DFT results

ZnO(10-10) (wurtzite), fluorinated, 11.9 F per square nanometre, surface F atom (bonded to Zn; 2.4 Å below the adsorbate-free surface's top heavy atom) beside reacted SiCl4 (split into Cl3Si (on O) and Cl (on Zn)), coverage 0.75 per nm²
functional: r2SCAN+rVV10
remark: the surface is metastable, as it has a lower form; other products may be lower
fluorine–zinc bond length: 2.06 angstrom